Computed values

Compound & Symmetry & System & Method & Density of states N(E) averaged over approximately E$_F$ ± 0.4 eV [states/eV per atom] \\
\hline
TaMoS$_4$ & R3m, #160 & neutral S-site vacancy (site 4 of 4), 24-atom simulation cell & HSE06+D3(BJ) & 0.313 \\
Ga$_6$Al$_2$N$_5$As$_3$ & P1, #1 & - & r2SCAN-L & 0.048 \\
Pd$_2$Ag$_5$ & C2/c, #15 & - & r2SCAN+SOC & 0.272 \\
Ca$_3$ZnN & Pm$\bar{3}$m, #221 & S-for-N substitution, on 1 of 8 sublattice sites & HISS & 0.443 \\